Ca5Bi2O2 (P4/mmm, #123) by MS0 => volume per atom 24.5 A^3/atom
TiBi2 (I4/mcm, #140), (101) facet, 4.5 Å film by MVS => calculated bandgap 0.00 eV